When substitutional Cu on the Ge site (Cu_Ge) in palladium aluminum germanide Pd7AlGe2 (I4/mmm) (1 of 6 replaced) is calculated with DFT (PBEsol), the substitution energy E_sub is 1.74 eV.
We ran SOGGA on substitutional Al on the Sn site (Al_Sn) (site 3 of 6) in Sn6Ge3Si5 (Cm) (1 of 18 replaced) (remark: doubtful: it includes the strain energy of another functional's geometry) and found that its substitution energy E_sub is 0.11 eV.
When substitutional Pt on the Zn site (Pt_Zn) in zinc oxide ZnO (1 of 18 replaced) is calculated with r2SCAN+rVV10, the substitution energy E_sub is 5.37 eV.
We ran DFT-LDA on substitutional Bi on the Ta site (Bi_Ta) in trirutile-type NiTa2O6 (1 of 8 replaced) (remark: doubtful: it includes the strain energy of another functional's geometry) and found that its substitution energy E_sub is 8.55 eV.
We ran BEEF-vdW on substitutional Cd on the Al site (Cd_Al) in Nb2AlC MAX phase (1 of 8 replaced) (remark: doubtful: it includes the strain energy of another functional's geometry) and found that its substitution energy E_sub is 1.22 eV.
We ran optB86b-vdW on substitutional N on the B site (N_B) in tantalum gallium boride Ta5GaB2 (Fmmm) (1 of 8 replaced) (remark: doubtful: it includes the strain energy of another functional's geometry) and found that its substitution energy E_sub is 0.24 eV.
When substitutional Hf on the Mo site (Hf_Mo) in intermetallic V2MoCr (Fm-3m) (1 of 8 replaced) is calculated with HSE06 hybrid DFT, the substitution energy E_sub is 1.59 eV.
We ran DFT-LDA on substitutional Ge on the Ga site (Ge_Ga) in intermetallic Ba2Pt3Ga (Pmm2) (1 of 4 replaced) (remark: doubtful: it includes the strain energy of another functional's geometry) and found that its substitution energy E_sub is -0.05 eV.